First-principles data

(001) SnF4, reaction SnCl2* + 2 F* → Sn vacancy + SnF2Cl2(g) at a top Sn atom (originally bonded to 6 F), 1.65 nm² cell by RPBE//r2SCAN+rVV10 (remark: not checked against measurements; a state may be metastable) -> desorption energy of the etch product 0.52 eV
MnP-type NiSi, vacancy on the Si sublattice by DFT-r2SCAN (remark: not checked against measurements) -> lowest principal value of the elastic dipole (positive if it expands the crystal) -9.1 eV, middle principal value of the elastic dipole (positive if it expands the crystal) -6.9 eV, highest principal value of the elastic dipole (positive if it expands the crystal) -0.9 eV
diamond-cubic Ge in #227, N at a substitutional site, net spin 1 μB at charge 0 and 0 μB at charge -1, in a metastable form at charge 0 by DFT-HSE06 (remark: such energies were too low in their lab check) -> vertical emission energy if radiative (electron capture at charge 0) 0.16 eV, vertical photoionization energy (hole release from charge 0) 0.63 eV
W(110)/m-HfO2(010)/W(110) stack with 5.6 extra O atoms per nm², interstitial O (1.5 Å into the monoclinic HfO2(010) from the electrode's outer plane; nearest its centre are O at 0.0 Å, Hf at 2.0 Å and W at 2.0 Å) in a stack by PBEsol on r2SCAN geometries (remark: atoms' shifts narrowly missed their lab check; one small model of the interface) -> initial-state O 1s binding-energy shift caused by the defect (one atom 2.8 Å from the defect's centre) -0.03 eV, initial-state O 1s binding-energy shift caused by the defect (one atom 2.9 Å from the defect's centre) -0.05 eV, initial-state W 4f binding-energy shift caused by the defect (one atom 3.1 Å from the defect's centre) -0.02 eV, initial-state W 4f binding-energy shift caused by the defect (one atom 3.2 Å from the defect's centre) -0.01 eV, initial-state O 1s binding-energy shift caused by the defect (one atom 3.2 Å from the defect's centre) 0.12 eV, initial-state Hf 4f binding-energy shift caused by the defect (one atom 3.3 Å from the defect's centre) 0.03 eV
clean Cu(111) + 1.5 Br/nm², recoil ejection of CuBr from the surface, kick along the outward normal to the group CuBr as a whole with ligands that it shared with its neighbours, which has 9 Cu-Cu and 2 Br-Cu bonds to the surface and whose Cu lies 2.02 Å below the highest atom, 0.66 nm² cell at 0 K by PBEsol on r2SCAN geometries (remark: the same calculation in r2SCAN missed its lab check on differences between elements' cohesive energies) -> frozen-atom removal energy (to take neutral CuBr far away with every atom frozen) 5.12 eV
AlN in the flat-layer P6_3/mmc-type hexagonal structure (planarity imposed), 8.33% of cation sites occupied by Lu, clamped to the wurtzite phase's (0001) plane at +3% biaxial strain, one quasi-random Al44Lu4N48 cell by r2SCAN+rVV10 -> volume per cation site 19.80 Å³, c/a ratio 1.330, mean in-plane stress (positive if tensile) -13.1 GPa
HfO2:Ce (Pca2₁, Ce on 6.25% of cation sites), clamped to the polar phase's (111) plane at +1% biaxial strain, in its own lowest orientation, one quasi-random Hf30Ce2O64 cell by r2SCAN+rVV10 -> effective coordination number of Ce 6.7, mean bond length of Ce 2.267 Å, effective coordination number of Hf 6.7, mean bond length of Hf 2.140 Å, effective coordination number of O 3.4, mean bond length of O 2.145 Å
O vacancy in the vicinity of the a-In3GaZn2O8/a-Al2O3 interface, 0.1 Å into the amorphous In3GaZn2O8 from interface 1, at a site bonded to 1 Al + 1 Ga + 1 In by DFT-r2SCAN (remark: one site in one model; shallow levels aren't counted; a lower structure may be missing) -> stable charge across the gap of amorphous In3GaZn2O8 2 e